Simulation summary

With PET-OMat-S (machine-learned potential), we obtain for Ag2PbGeS4 [C2/m] a bulk modulus of 66 GPa.
With DFT (PBE), we obtain for tetragonal ordered CsCl₀.₅Br₀.₅ [P4/mmm, no. 123] a bulk modulus of 13 GPa.
With r2SCAN meta-GGA, we obtain for TiMoN2 [P63/mmc] a bulk modulus of 324 GPa.
With MACE-MPA-0 (machine-learned potential), we obtain for cubic TaC [F4̄3m, no. 216] a bulk modulus of 157 GPa. As measured, TaC (rock salt, Fm-3m) has a bulk modulus of 283 GPa (single crystal, from measured single-crystal elastic constants).
With MACE-MPA-0 (machine-learned potential), we obtain for IrCoNi6Si8 [Pm] a bulk modulus of 172 GPa.
Calculations on rhombohedral Ag₄In₄Se₇S [R3m, no. 160] with SevenNet-l3i5 (machine-learned potential) yield a bulk modulus of 58 GPa.
With DFT (PBEsol), we obtain for cinnabar HgTe a bulk modulus of 32 GPa. In experiments on HgTe (4-coordinated), the bulk modulus is 42.3 GPa.
With GFN1-xTB (tight binding), we obtain for In3AlN4 [P3m1] a bulk modulus of 80 GPa.
With revPBE+D3, we obtain for chalcopyrite MgSiAs₂ a bulk modulus of 63 GPa.
Calculations on orthorhombic ZrAlPb₂ [Pmma, no. 51] with PET-OMat-S (machine-learned potential) yield a bulk modulus of 54 GPa.
With SevenNet-l3i5 (machine-learned potential), we obtain for tetragonal Pb₂TiSnO₆ [P4/mmm, no. 123] a bulk modulus of 156 GPa.
With MACE-MPA-0 (machine-learned potential), we obtain for cubic antiperovskite Sr₃SnO a bulk modulus of 46 GPa.
Calculations on hexagonal CoAg [P6̄m2, no. 187] with MACE-MPA-0 (machine-learned potential) yield a bulk modulus of 135 GPa.
Calculations on trigonal ordered Cd₀.₅Zn₀.₅Se [P3m1, no. 156] with DFT (PBE) yield a bulk modulus of 49 GPa.
With MACE-MPA-0 (machine-learned potential), we obtain for trigonal In₂GaSb₃ [P3m1, no. 156] a bulk modulus of 43 GPa.
With MACE-MPA-0 (machine-learned potential), we obtain for MoRh3 [Pm-3m] a bulk modulus of 294 GPa.